First-principles data

r2SCAN+rVV10 run on one Al adatom on the clean monoclinic HfO₂(-111) surface finished: distance to the nearest O atom (at the easiest hop's saddle) = 2.13 Å, height above the clean surface's outermost atom (at the easiest hop's saddle) = 0.87 Å, Bader charge (at the easiest hop's saddle) = 0.51 e, magnitude of its Hirshfeld spin moment (at the easiest hop's saddle) = 0.32 μB
r2SCAN+rVV10 run on a single Sb adatom on TiN(111), with a full layer of O in the places of the next N (remark: an idealized termination) finished: distance to the nearest O atom (at the easiest hop's saddle) = 2.03 Å, height above the clean surface's outermost atom (at the easiest hop's saddle) = 1.56 Å, Bader charge (at the easiest hop's saddle) = 1.62 e, magnitude of its Hirshfeld spin moment (at the easiest hop's saddle) = 0.40 μB
r2SCAN+rVV10 run on single Ti adatom on the bare anatase TiO₂(101) surface (remark: the adatom is metastable, as it's lower once it enters or rearranges the surface) finished: distance to the nearest O atom (at its lowest site) = 1.90 Å, height above the clean surface's outermost atom (at its lowest site) = 0.31 Å, Bader charge (at its lowest site) = 1.85 e, magnitude of its Hirshfeld spin moment (at its lowest site) = 0.94 μB
r2SCAN+rVV10 run on Na₁ on the siloxane-bridged α-quartz SiO₂(0001) surface finished: distance to the nearest O atom (at the easiest hop's saddle) = 3.71 Å, height above the clean surface's outermost atom (at the easiest hop's saddle) = 3.37 Å, Bader charge (at the easiest hop's saddle) = 0.10 e, magnitude of its Hirshfeld spin moment (at the easiest hop's saddle) = 0.85 μB